First-principles data

Crystal; Case; Theory; Remark; Result
InGaZnO4 in the amorphous state; "O atom (bonded to 1 Ga and 2 Zn; 2.58 Å from the defect) at interstitial H (charge -1; as H on metal; nearest metals Ga at 1.7 Å, Zn at 1.7 Å, Zn at 2.8 Å, Ga at 3.1 Å and Zn at 3.2 Å)"; DFT (r2SCAN); "not checked against measurements; a learned potential made the glass; usually not the lowest form at this charge; without the cell's charged background, about 0.2 eV higher per unit of positive charge; with the core hole its sign may differ"; "initial-state O 1s binding energy relative to the average for oxygen in the defect-free film -0.72 eV; defect-induced initial-state shift in the O 1s binding energy of the same atom -0.14 eV"
amorphous In-Ga-Zn oxide (In:Ga:Zn = 1:3:2); O atom (neighbours Ga at 1.85 Å (which has 4 O), Ga at 1.89 Å (4 O), Zn at 1.98 Å (4 O)), defect-free, quenched sample 1; DFT (r2SCAN); "not checked against measurements; a learned potential made the glass"; initial-state O 1s binding energy relative to the average for oxygen in the defect-free film 0.02 eV
In-Zn-O in the amorphous phase (In:Zn at. ratio 5:1); "O atom (bonded to 4 In; 3.87 Å from the defect) at interstitial H (charge +1; as a hydroxyl; nearest metals In at 2.6 Å, In at 2.7 Å, In at 2.7 Å, In at 2.8 Å and In at 3.0 Å)"; DFT (r2SCAN); "not checked against measurements; a learned potential made the glass; without the cell's charged background, about 0.2 eV higher per unit of positive charge; with the core hole its sign may differ"; "initial-state O 1s binding energy relative to the average for oxygen in the defect-free film 0.64 eV; defect-induced initial-state shift in the O 1s binding energy of the same atom 0.00 eV"
amorphous InGaZnO_x (In/Ga/Zn molar ratio 1/3/6); "O atom (of a hydroxyl; neighbours Ga at 1.89 Å (which has 3 O), Ga at 1.95 Å (4 O); H at 0.988 Å; 0.99 Å from the defect) at an O vacancy holding two H (charge +2; as one H on metal and a hydroxyl; the missing O was bonded to 1 Ga and 3 Zn; nearest metals Ga at 1.7 Å, Zn at 2.0 Å, Zn at 2.1 Å, Zn at 2.4 Å and Ga at 3.3 Å)"; DFT (r2SCAN); "not checked against measurements; a learned potential made the glass; includes a lasting rearrangement of the glass; without the cell's charged background, about 0.2 eV higher per unit of positive charge; with the core hole its sign may differ"; "initial-state O 1s binding energy relative to the average for oxygen in the defect-free film 1.17 eV; defect-induced initial-state shift in the O 1s binding energy of the same atom 0.55 eV"
Ga-Zn-O in the amorphous phase (Ga:Zn at. ratio 2:1); "O atom (bonded to 3 Ga and 1 Zn; 3.91 Å from the defect) at interstitial H (charge -1; as a hydroxyl; nearest metals Zn at 2.4 Å, Zn at 2.5 Å, Zn at 2.6 Å, Zn at 2.8 Å and Ga at 2.8 Å)"; DFT (r2SCAN); "not checked against measurements; a learned potential made the glass; metals trap two of the electrons, and in HSE06 such forms are almost never as stable as charge +1; includes a lasting rearrangement of the glass; without the cell's charged background, about 0.2 eV higher per unit of positive charge; with the core hole its sign may differ"; "initial-state O 1s binding energy relative to the average for oxygen in the defect-free film 0.16 eV; defect-induced initial-state shift in the O 1s binding energy of the same atom 0.09 eV"
amorphous InGaZnO_x (In/Ga/Zn molar ratio 1/1/2); "O atom (neighbours Ga at 1.86 Å (which has 4 O), Zn at 1.99 Å (4 O), In at 2.17 Å (4 O), Zn at 2.21 Å (5 O); 3.74 Å from the defect) at an O vacancy (charge 0; the missing O was bonded to 2 In and 2 Zn; nearest metals Zn at 1.7 Å, In at 1.8 Å, In at 2.5 Å, Zn at 2.6 Å and Zn at 3.5 Å)"; DFT (r2SCAN); "not checked against measurements; a learned potential made the glass; with the core hole its sign may differ"; "initial-state O 1s binding energy relative to the average for oxygen in the defect-free film -0.24 eV; defect-induced initial-state shift in the O 1s binding energy of the same atom -0.41 eV"
Ga2O3 in the amorphous state; "O atom (bonded to 3 Ga; 2.89 Å from the defect) at an O vacancy (charge 0; the missing O was bonded to 3 Ga; nearest metals Ga at 1.4 Å, Ga at 1.6 Å, Ga at 2.1 Å, Ga at 3.0 Å and Ga at 3.4 Å)"; DFT (r2SCAN); "not checked against measurements; a learned potential made the glass; with the core hole its sign may differ"; "initial-state O 1s binding energy relative to the average for oxygen in the defect-free film -0.28 eV; defect-induced initial-state shift in the O 1s binding energy of the same atom -0.08 eV"
amorphous In-Zn oxide (In:Zn = 2:1); "O atom (bonded to 3 In and 1 Zn; 3.57 Å from the defect) at an O vacancy (charge 0; the missing O was bonded to 3 In; nearest metals In at 1.7 Å, In at 1.8 Å, In at 2.8 Å, In at 3.3 Å and In at 3.7 Å)"; DFT (r2SCAN); "not checked against measurements; a learned potential made the glass; with the core hole its sign may differ"; "initial-state O 1s binding energy relative to the average for oxygen in the defect-free film 0.26 eV; defect-induced initial-state shift in the O 1s binding energy of the same atom 0.01 eV"
amorphous In-Ga-Zn oxide (In:Ga:Zn = 2:1:1); "O atom (neighbours Ga at 1.92 Å (which has 6 O), In at 2.01 Å (5 O), In at 2.06 Å (4 O); 3.33 Å from the defect) at an O vacancy holding one H (charge -1; as H on metal; the missing O was bonded to 3 In and 1 Zn; nearest metals Zn at 1.9 Å, In at 2.2 Å, In at 2.2 Å, In at 2.8 Å and Zn at 3.5 Å)"; DFT (r2SCAN); "not checked against measurements; a learned potential made the glass; it may ionize in a larger cell; metals trap two of the electrons, and in HSE06 such forms are almost never as stable as charge +1; without the cell's charged background, about 0.2 eV higher per unit of positive charge; with the core hole its sign may differ"; "initial-state O 1s binding energy relative to the average for oxygen in the defect-free film -0.25 eV; defect-induced initial-state shift in the O 1s binding energy of the same atom -0.21 eV"
amorphous InGaZnO_x (In/Ga/Zn molar ratio 1/2/1); "O atom (bonded to 3 In and 1 Zn; 2.91 Å from the defect) at an O vacancy holding one H (charge +1; as H on metal; the missing O was bonded to 1 In, 2 Ga and 1 Zn; nearest metals Ga at 1.8 Å, In at 2.0 Å, Ga at 2.5 Å, Zn at 2.6 Å and Ga at 3.7 Å)"; DFT (r2SCAN); "not checked against measurements; a learned potential made the glass; without the cell's charged background, about 0.2 eV higher per unit of positive charge; with the core hole its sign may differ"; "initial-state O 1s binding energy relative to the average for oxygen in the defect-free film -0.28 eV; defect-induced initial-state shift in the O 1s binding energy of the same atom 0.07 eV"
In-Ga-O in the amorphous phase (In:Ga at. ratio 3:1); "O atom (bonded to 4 In; 2.63 Å from the defect) at interstitial H (charge -1; as a hydroxyl; nearest metals In at 2.5 Å, In at 2.7 Å, In at 2.7 Å, In at 2.7 Å and In at 2.8 Å)"; DFT (r2SCAN); "not checked against measurements; a learned potential made the glass; it may ionize in a larger cell; metals trap two of the electrons, and in HSE06 such forms are almost never as stable as charge +1; without the cell's charged background, about 0.2 eV higher per unit of positive charge; with the core hole its sign may differ"; "initial-state O 1s binding energy relative to the average for oxygen in the defect-free film -0.19 eV; defect-induced initial-state shift in the O 1s binding energy of the same atom -0.04 eV"
In-Zn-O in the amorphous phase (In:Zn at. ratio 1:3); "O atom (bonded to 1 In and 3 Zn; 3.50 Å from the defect) at an O vacancy (charge 0; the missing O was bonded to 1 In and 3 Zn; nearest metals Zn at 1.7 Å, In at 1.9 Å, Zn at 2.1 Å, Zn at 2.4 Å and Zn at 3.2 Å)"; DFT (r2SCAN); "not checked against measurements; a learned potential made the glass; it may ionize in a larger cell; with the core hole its sign may differ"; "initial-state O 1s binding energy relative to the average for oxygen in the defect-free film -0.20 eV; defect-induced initial-state shift in the O 1s binding energy of the same atom -0.11 eV"
amorphous InGaZnO_x (In/Ga/Zn molar ratio 5/1/6); "O atom (bonded to 1 Ga and 3 Zn; 3.86 Å from the defect) at interstitial H (charge +1; as a hydroxyl; nearest metals Zn at 2.5 Å, In at 2.5 Å, Ga at 2.6 Å, Zn at 2.7 Å and Zn at 3.0 Å)"; DFT (r2SCAN); "not checked against measurements; a learned potential made the glass; includes a lasting rearrangement of the glass; without the cell's charged background, about 0.2 eV higher per unit of positive charge; with the core hole its sign may differ"; "initial-state O 1s binding energy relative to the average for oxygen in the defect-free film 0.11 eV; defect-induced initial-state shift in the O 1s binding energy of the same atom -0.04 eV"
amorphous In-Ga-Zn oxide (In:Ga:Zn = 4:2:3); "O atom (bonded to 2 In, 1 Ga and 1 Zn; 3.91 Å from the defect) at an O vacancy (charge 0; the missing O was bonded to 2 In and 1 Ga; nearest metals Ga at 1.6 Å, In at 1.8 Å, In at 1.9 Å, In at 3.1 Å and Ga at 3.3 Å)"; DFT (r2SCAN); "not checked against measurements; a learned potential made the glass; with the core hole its sign may differ"; "initial-state O 1s binding energy relative to the average for oxygen in the defect-free film 0.02 eV; defect-induced initial-state shift in the O 1s binding energy of the same atom 0.09 eV"
In-Zn-O in the amorphous phase (In:Zn at. ratio 1:2); "O atom (bonded to 1 In and 3 Zn; to 2 In and 3 Zn without the defect; 2.69 Å from the defect) at interstitial H (charge -1; as H on metal; nearest metals Zn at 1.5 Å, In at 2.2 Å, Zn at 2.5 Å, In at 2.6 Å and Zn at 2.8 Å)"; DFT (r2SCAN); "not checked against measurements; a learned potential made the glass; usually not the lowest form at this charge; includes a lasting rearrangement of the glass; without the cell's charged background, about 0.2 eV higher per unit of positive charge; with the core hole its sign may differ"; "initial-state O 1s binding energy relative to the average for oxygen in the defect-free film 0.34 eV; defect-induced initial-state shift in the O 1s binding energy of the same atom -0.30 eV"
In-Ga-O in the amorphous phase (In:Ga at. ratio 1:5); "O atom (bonded to 1 In and 2 Ga; 2.69 Å from the defect) at interstitial H (charge +1; as a hydroxyl; nearest metals Ga at 2.4 Å, Ga at 2.5 Å, In at 2.5 Å, Ga at 2.8 Å and Ga at 2.9 Å)"; DFT (r2SCAN); "not checked against measurements; a learned potential made the glass; without the cell's charged background, about 0.2 eV higher per unit of positive charge; with the core hole its sign may differ"; "initial-state O 1s binding energy relative to the average for oxygen in the defect-free film 0.16 eV; defect-induced initial-state shift in the O 1s binding energy of the same atom 0.24 eV"
amorphous InGaZnO_x (In/Ga/Zn molar ratio 2/3/1); "O atom (bonded to 1 In and 2 Ga; 3.03 Å from the defect) at interstitial H (charge +1; as a hydroxyl; nearest metals Ga at 2.4 Å, In at 2.4 Å, Zn at 2.5 Å, Ga at 2.6 Å and Ga at 2.9 Å)"; DFT (r2SCAN); "not checked against measurements; a learned potential made the glass; without the cell's charged background, about 0.2 eV higher per unit of positive charge; with the core hole its sign may differ"; "initial-state O 1s binding energy relative to the average for oxygen in the defect-free film 0.46 eV; defect-induced initial-state shift in the O 1s binding energy of the same atom 0.01 eV"
Ga-Zn-O in the amorphous phase (Ga:Zn at. ratio 5:1); "O atom (bonded to 2 Ga and 1 Zn; 3.32 Å from the defect) at an O vacancy (charge +2; the missing O was bonded to 1 Ga and 2 Zn; nearest metals Ga at 2.3 Å, Zn at 2.9 Å, Ga at 2.9 Å, Zn at 2.9 Å and Ga at 3.3 Å)"; DFT (r2SCAN); "not checked against measurements; a learned potential made the glass; without the cell's charged background, about 0.2 eV higher per unit of positive charge; with the core hole its sign may differ"; "initial-state O 1s binding energy relative to the average for oxygen in the defect-free film 0.44 eV; defect-induced initial-state shift in the O 1s binding energy of the same atom 0.06 eV"
amorphous InGaZnO_x (In/Ga/Zn molar ratio 5/1/3); "O atom (bonded to 2 In and 2 Zn; 3.29 Å from the defect) at an O vacancy holding two H (charge +2; as one H on metal and a hydroxyl; the missing O was bonded to 2 In and 1 Zn; nearest metals In at 2.0 Å, In at 2.1 Å, Zn at 2.3 Å, In at 3.2 Å and Zn at 3.3 Å)"; DFT (r2SCAN); "not checked against measurements; a learned potential made the glass; without the cell's charged background, about 0.2 eV higher per unit of positive charge; with the core hole its sign may differ"; "initial-state O 1s binding energy relative to the average for oxygen in the defect-free film 0.31 eV; defect-induced initial-state shift in the O 1s binding energy of the same atom 0.12 eV"
amorphous InGaZnO_x (In/Ga/Zn molar ratio 3/1/1); "O atom (bonded to 4 In; 3.78 Å from the defect) at interstitial H (charge -1; as H on metal; nearest metals In at 1.8 Å, Zn at 1.9 Å, Ga at 2.7 Å, In at 2.9 Å and In at 3.3 Å)"; DFT (r2SCAN); "not checked against measurements; a learned potential made the glass; usually not the lowest form at this charge; without the cell's charged background, about 0.2 eV higher per unit of positive charge; with the core hole its sign may differ"; "initial-state O 1s binding energy relative to the average for oxygen in the defect-free film 0.03 eV; defect-induced initial-state shift in the O 1s binding energy of the same atom -0.03 eV"
amorphous InGaZnO_x (In/Ga/Zn molar ratio 2/1/2); "O atom (bonded to 1 In and 2 Ga; 2.93 Å from the defect) at an O vacancy holding two H (charge +2; as one H on metal and a hydroxyl; the missing O was bonded to 2 In and 2 Zn; nearest metals In at 2.2 Å, In at 2.6 Å, Zn at 2.7 Å, Zn at 3.0 Å and In at 3.8 Å)"; DFT (r2SCAN); "not checked against measurements; a learned potential made the glass; the structure isn't a minimum in HSE06; without the cell's charged background, about 0.2 eV higher per unit of positive charge; with the core hole its sign may differ"; "initial-state O 1s binding energy relative to the average for oxygen in the defect-free film -0.27 eV; defect-induced initial-state shift in the O 1s binding energy of the same atom -0.28 eV"
amorphous In-Zn oxide (In:Zn = 1:1); "O atom (bonded to 3 In and 1 Zn; 3.15 Å from the defect) at an O vacancy (charge +2; the missing O was bonded to 1 In and 3 Zn; nearest metals Zn at 2.0 Å, Zn at 2.2 Å, Zn at 2.5 Å, In at 2.6 Å and Zn at 3.4 Å)"; DFT (r2SCAN); "not checked against measurements; a learned potential made the glass; without the cell's charged background, about 0.2 eV higher per unit of positive charge; with the core hole its sign may differ"; "initial-state O 1s binding energy relative to the average for oxygen in the defect-free film 0.37 eV; defect-induced initial-state shift in the O 1s binding energy of the same atom -0.12 eV"
amorphous In-Ga-Zn oxide (In:Ga:Zn = 4:1:1); "O atom (bonded to 4 In; 2.64 Å from the defect) at interstitial H (charge -1; as H on metal; nearest metals Zn at 1.7 Å, In at 2.3 Å, In at 2.4 Å, In at 2.5 Å and In at 3.0 Å)"; DFT (r2SCAN); "not checked against measurements; a learned potential made the glass; usually not the lowest form at this charge; includes a lasting rearrangement of the glass; without the cell's charged background, about 0.2 eV higher per unit of positive charge; with the core hole its sign may differ"; "initial-state O 1s binding energy relative to the average for oxygen in the defect-free film 0.70 eV; defect-induced initial-state shift in the O 1s binding energy of the same atom 0.46 eV"
amorphous InGaZnO_x (In/Ga/Zn molar ratio 3/1/2); "O atom (bonded to 2 In and 2 Zn; 3.52 Å from the defect) at interstitial H (charge -1; as a hydroxyl; nearest metals Ga at 2.4 Å, In at 2.6 Å, In at 2.7 Å, Zn at 3.3 Å and In at 3.6 Å)"; DFT (r2SCAN); "not checked against measurements; a learned potential made the glass; it may ionize in a larger cell; metals trap two of the electrons, and in HSE06 such forms are almost never as stable as charge +1; without the cell's charged background, about 0.2 eV higher per unit of positive charge; with the core hole its sign may differ"; "initial-state O 1s binding energy relative to the average for oxygen in the defect-free film -0.20 eV; defect-induced initial-state shift in the O 1s binding energy of the same atom 0.02 eV"